First-principles data

DFT (PBEsol) gives CHfSeZr (P63mc, hexagonal) (on the lattice of HfZrCS) a resistivity at 300 K of 11 μΩ cm.